Formula & Symmetry & Case & Method & Average DOS within approximately ±0.4 eV of the Fermi level [states/eV per atom] \\
\hline
Ta2V3Sn & P63/mmc & - & HSE06 & 0.870 \\
MgY3Ag4 & P4/mmm & Va_Ag⁰, cell size N_atoms = 32 & r²SCAN & 0.700 \\